1. WMoBe4 [P-3m1]: r2SCAN interband ε2 at 3 eV 22, interband ε2 at 5 eV 10
2. cubic TiPdZnAl [F-43m, No. 216]: r2SCAN interband ε2 at 0.5 eV 6.1, interband ε2 at 0.75 eV 9.9, interband ε2 at 1 eV 25, interband ε2 at 1.25 eV 29, interband ε2 at 1.5 eV 23, interband ε2 at 2 eV 14
3. tetragonal La2Ni4PdP3 [P-4m2, No. 115]: r2SCAN interband ε2 at 3 eV 11, interband ε2 at 5 eV 8.7
4. orthorhombic Ti3Ir2Si3 [Cmcm, No. 63]: r2SCAN interband ε2 at 0.5 eV 43, interband ε2 at 0.75 eV 29, interband ε2 at 1 eV 21, interband ε2 at 1.25 eV 24, interband ε2 at 1.5 eV 26, interband ε2 at 2 eV 23
5. orthorhombic Sr3Ge2Si2 [Immm, No. 71]: r2SCAN interband ε2 at 3 eV 18, interband ε2 at 5 eV 7.0
6. tetragonal Zr2TiAgN [P4/mmm, No. 123]: r2SCAN interband ε2 at 3 eV 11, interband ε2 at 5 eV 6.5
7. tetragonal Ti2Ni9Cu [P4/mmm, No. 123]: r2SCAN interband ε2 at 3 eV 18, interband ε2 at 5 eV 7.0
8. tetragonal CaLaIn2 [I4/mmm, No. 139]: r2SCAN interband ε2 at 3 eV 9.4, interband ε2 at 5 eV 6.6
9. tetragonal CaAu6Sn2 [P4/mmm, No. 123]: r2SCAN interband ε2 at 3 eV 9.7, interband ε2 at 5 eV 4.7
10. rhombohedral Ba4SrLa3Te8 [R-3m, No. 166]: r2SCAN+rVV10 interband ε2 at 0.5 eV 4.1, interband ε2 at 0.75 eV 1.3, interband ε2 at 1 eV 0.71, interband ε2 at 1.25 eV 1.5, interband ε2 at 1.5 eV 1.5, interband ε2 at 2 eV 0.72
11. orthorhombic LaNiN3 [Cmmm, No. 65]: r2SCAN interband ε2 at 0.5 eV 58, interband ε2 at 0.75 eV 25, interband ε2 at 1 eV 18, interband ε2 at 1.25 eV 14, interband ε2 at 1.5 eV 15, interband ε2 at 2 eV 15
12. triclinic Ag2Ga4Al3 [P-1, No. 2]: r2SCAN interband ε2 at 3 eV 11, interband ε2 at 5 eV 2.3
13. MgZrRhPt [F-43m]: r2SCAN interband ε2 at 0.5 eV 35, interband ε2 at 0.75 eV 41, interband ε2 at 1 eV 20, interband ε2 at 1.25 eV 12, interband ε2 at 1.5 eV 9.8, interband ε2 at 2 eV 9.1
14. orthorhombic Mg6PdAu5 [Immm, No. 71]: r2SCAN interband ε2 at 0.5 eV 43, interband ε2 at 0.75 eV 22, interband ε2 at 1 eV 22, interband ε2 at 1.25 eV 28, interband ε2 at 1.5 eV 24, interband ε2 at 2 eV 13
15. monoclinic Sc3S4 [C2/m, No. 12]: r2SCAN interband ε2 at 0.5 eV 5.6, interband ε2 at 0.75 eV 4.7, interband ε2 at 1 eV 4.8, interband ε2 at 1.25 eV 1.9, interband ε2 at 1.5 eV 1.2, interband ε2 at 2 eV 0.60
16. hexagonal Ti5ZnBi3 [P63/mcm, No. 193]: r2SCAN interband ε2 at 0.5 eV 62, interband ε2 at 0.75 eV 47, interband ε2 at 1 eV 37, interband ε2 at 1.25 eV 26, interband ε2 at 1.5 eV 26, interband ε2 at 2 eV 17
17. orthorhombic Mg5AgIn6 [Immm, No. 71]: r2SCAN interband ε2 at 0.5 eV 63, interband ε2 at 0.75 eV 20, interband ε2 at 1 eV 17, interband ε2 at 1.25 eV 33, interband ε2 at 1.5 eV 29, interband ε2 at 2 eV 25
18. SrIr4P3 [P4/mmm]: r2SCAN interband ε2 at 0.5 eV 21, interband ε2 at 0.75 eV 20, interband ε2 at 1 eV 14, interband ε2 at 1.25 eV 15, interband ε2 at 1.5 eV 12, interband ε2 at 2 eV 19
19. hexagonal Mg2Ni3Zn [P63/mmc, No. 194]: r2SCAN interband ε2 at 0.5 eV 69, interband ε2 at 0.75 eV 43, interband ε2 at 1 eV 40, interband ε2 at 1.25 eV 38, interband ε2 at 1.5 eV 27, interband ε2 at 2 eV 16
20. monoclinic Sr3Ni2Sn4 [C2/m, No. 12]: r2SCAN interband ε2 at 3 eV 11, interband ε2 at 5 eV 6.0
21. monoclinic Sr2Ag3In [Cm, No. 8]: r2SCAN interband ε2 at 3 eV 5.2, interband ε2 at 5 eV 4.0
22. tetragonal Pd5AuZn4 [P4/mmm, No. 123]: r2SCAN interband ε2 at 0.5 eV 40, interband ε2 at 0.75 eV 17, interband ε2 at 1 eV 18, interband ε2 at 1.25 eV 22, interband ε2 at 1.5 eV 15, interband ε2 at 2 eV 12
23. tetragonal Fe3Rh2 [P4/mmm, No. 123]: r2SCAN interband ε2 at 0.5 eV 42, interband ε2 at 0.75 eV 36, interband ε2 at 1 eV 32, interband ε2 at 1.25 eV 25, interband ε2 at 1.5 eV 22, interband ε2 at 2 eV 28
24. tetragonal Pd4B [I41/amd, No. 141]: r2SCAN interband ε2 at 3 eV 9.4, interband ε2 at 5 eV 6.2
25. tetragonal SrLaRu2Si2 [P4mm, No. 99]: r2SCAN interband ε2 at 0.5 eV 22, interband ε2 at 0.75 eV 16, interband ε2 at 1 eV 21, interband ε2 at 1.25 eV 19, interband ε2 at 1.5 eV 19, interband ε2 at 2 eV 15
26. orthorhombic Zr2RhCu [Amm2, No. 38]: r2SCAN interband ε2 at 3 eV 16, interband ε2 at 5 eV 9.2
27. hexagonal Pt2InSn [P-6m2, No. 187]: r2SCAN interband ε2 at 0.5 eV 16, interband ε2 at 0.75 eV 7.5, interband ε2 at 1 eV 8.3, interband ε2 at 1.25 eV 14, interband ε2 at 1.5 eV 21, interband ε2 at 2 eV 9.8
28. orthorhombic Sc2CoCuGa4 [Amm2, No. 38]: r2SCAN interband ε2 at 0.5 eV 38, interband ε2 at 0.75 eV 28, interband ε2 at 1 eV 29, interband ε2 at 1.25 eV 24, interband ε2 at 1.5 eV 29, interband ε2 at 2 eV 22
29. Zr4Ni3As8 [P-4m2]: r2SCAN interband ε2 at 3 eV 15, interband ε2 at 5 eV 9.6
30. hexagonal Hf3Sn [P63/mmc, No. 194]: r2SCAN interband ε2 at 0.5 eV 58, interband ε2 at 0.75 eV 50, interband ε2 at 1 eV 36, interband ε2 at 1.25 eV 38, interband ε2 at 1.5 eV 30, interband ε2 at 2 eV 18
31. Zr2IrAu [P4/mmm]: r2SCAN interband ε2 at 0.5 eV 85, interband ε2 at 0.75 eV 73, interband ε2 at 1 eV 50, interband ε2 at 1.25 eV 32, interband ε2 at 1.5 eV 23, interband ε2 at 2 eV 15
32. tetragonal BaAg8As4 [I4/m, No. 87]: r2SCAN interband ε2 at 0.5 eV 35, interband ε2 at 0.75 eV 14, interband ε2 at 1 eV 13, interband ε2 at 1.25 eV 8.2, interband ε2 at 1.5 eV 15, interband ε2 at 2 eV 14